Calculated properties

Crystal  Symmetry  System  Method  Remark  Result
CdTe (cadmium(II) telluride)  -  cadmium vacancy, total magnetic moment 0 μB for q = 0 and 1 μB for q = -1  hybrid DFT (HSE06)  one charge is never the lowest (negative U); one vibration describes it poorly; from an extrapolated curve; such values missed their lab check  S (q = 0, from the q = -1 geometry) 61; S (q = -1, from the q = 0 geometry) 100
reaction Ni(CH2CHCH2)(Cp)* → Ni(cyclo[CCHCHCHCH])(CH2CHCH2)* + H* on Si-terminated NiSi2(111) precovered with 5.2 CH2CHCH2 per nm²  -  A = 1.15 nm²  harmonic transition-state theory on RPBE//rev-vdW-DF2  the layer has a lower arrangement that the search missed; the saddle has no imaginary mode on a rigid slab; the surface itself rearranges; counts from the reactant's rearranged layer; the search may have missed a lower arrangement of the layer; a lower path may have been missed; may be too fast, as any rise to the separated fragments isn't counted  log10 of the reactive sticking probability at 300 °C, assuming no blocking by the layer -34.0
O adsorbed on clean Rh(111), coverage 16.1 nm⁻²  -  reaction O(g) → O(surface), cell area 0.75 nm²  r²SCAN+rVV10  this method missed its lab check; r2SCAN+rVV10's magnetism here may be an artefact  avg. reaction energy, zero to current coverage -4.34 eV
bare NiSi(010), in the setting Pnma, whose b is the shortest axis  -  surface Ni atom (bonded to 4 Si, and to Cl of the adsorbate; 0.1 Å above the adsorbate-free surface's top heavy atom) beside intact adsorbed WCl5, coverage 0.89 per nm²  RPBE ΔSCF on r²SCAN+rVV10 geometries  its lab check passed, but had no case like this; the thin slab distorts; the surface is metastable, as it has a lower form; its calibration, in a metal, may not carry over; at best metastable, as a reacted form is lower  binding energy of the Ni 2p3/2 photoemission line (zero at the Fermi level, calibrated using one measured line) 852.81 eV
isolated slab with 6 metal-atom layers built from bulk P42/nmc Hf$_{0.5}$Zr$_{0.5}$O$_{2}$ in the (001) orientation  -  orientation given for a 3.6 Å × 3.6 Å × 5.2 Å cell, alternating hafnium and zirconium planes, biaxial strain ε = -1.5%, bare surfaces  r²SCAN on r²SCAN+rVV10 geometries  not checked against measurements; it may have no barrier to the lower form; only metastable  surface energy γ (mean of both faces, relative to the equally strained crystal) 1.39 J m⁻²; E − E$_{bulk}$(monoclinic P21/c, unstrained) 510.2 meV per cation; absolute electrostatic potential energy difference between the vacuum regions on either side of the slab 0.00 eV
clean Ge(001)-2×1  -  band of the umbrella of GeH3 bonded to Ge (one mode per cell) at the reacting site after the step GeH4(g) → GeH3* + H* (at the two atoms of one dimer (bare Ge and bare Ge)), 2.6 nm² cell  DFT-PBEsol  not checked against measurements; the product may have lower forms; rough, from few k-points  sum of the two in-plane components of the infrared intensity per cell 160 km/mol
α-cristobalite SiO$_{2}$(101) slab bearing 4.9 single silanols (≡Si-OH) per square nanometer of surface  -  band of the O-H stretch of hydrogen-bonded OH bonded to Si (the 3rd highest in wavenumber of 3 such; one mode per cell) at the reacting site after the step O-H* + Si(nPr)(OMe)3 → O-Si(OMe)3* + C3H8, simulation cell of 1.6 nm²  DFT-PBEsol  not checked against measurements; the product may have lower forms; rough, from few k-points  sum of the two in-plane components of the infrared intensity per cell 1600 km/mol
HfO2  Pca21  Y on Hf's site next to Zr on Hf's site, charge +1, spin 1, about C1 symmetry, nucleus: O with 3 Hf at 2.13 to 2.27 Å and 1 O at 2.34 Å, with the most spin  hybrid DFT (HSE06)  the electron may be partly the host's own  ¹⁷O Fermi contact term -27.6 MHz; ¹⁷O anisotropic hfi parameter (A∥ − a)/2 -45.8 MHz; electric quadrupole interaction constant eQV_zz/h of O-17 -8.95 MHz; nuclear quadrupole coupling asymmetry η 0.05; spin-up minus spin-down electron count in the atom's Voronoi cell 0.586 electrons; integrated s spin density inside the atomic PAW sphere 0.011 electrons
Si (elemental silicon)  -  substitutional silver impurity adjacent to a hydrogen interstitial, charge 0, spin 1, about C3v symmetry, nucleus: Si with 3 Si at 2.32 to 2.33 Å and 1 Ag at 2.44 Å, with the most spin, mean of 3 alike  PBEsol on HSE06 geometries  not fully relaxed  spin-up minus spin-down electron count in the atom's Voronoi cell 0.231 electrons
monoclinic zirconium(IV) oxide  -  carbon substituting for oxygen adjacent to nitrogen substituting for oxygen, charge 0, spin 1/2, on the O site with 4 Zr at a mean 2.21 Å and the O site with 3 Zr at a mean 2.09 Å, about C1 symmetry, nucleus: Zr with 6 O at 2.07 to 2.31 Å and 1 C at 2.41 Å, 3.69 Å from the atom with the most spin  r²SCAN on HSE06 geometries  this charge is never the stable one; the isotropic part is numerically unsure by about 3 MHz; the isotropic part lacks core polarization; in a test radical the isotropic part was over 25% off the all-electron value  isotropic component of the ⁹¹Zr hyperfine tensor -4.29 MHz
amorphous oxide with a metal composition of In:Ga:Zn = 4:1:1  -  O atom (neighbours In at 2.19 Å (which has 6 O), In at 2.21 Å (4 O), In at 2.23 Å (6 O), In at 2.23 Å (6 O); 2.85 Å from the defect) at interstitial H (charge -1; as H on metal; nearest metals In at 1.8 Å, In at 3.1 Å, In at 3.4 Å, In at 3.5 Å and In at 3.5 Å)  LAK ΔSCF on r²SCAN geometries  not checked against measurements; a learned potential made the glass; usually not the lowest form at this charge; without the cell's charged background, about 0.2 eV higher per unit of positive charge  E$_{B}$(O 1s) − ⟨E$_{B}$(O 1s, defect-free film)⟩ -0.43 eV
a-In-Zn-O (cation ratio In:Zn = 1:2)  -  O atom (bonded to 1 In and 3 Zn at 1.99 to 2.24 Å), no defects, quench #6  HSE06 on r²SCAN geometries  such values missed their lab check; a learned potential made the glass  ¹⁷O quadrupole coupling constant (C_Q) 2.40 MHz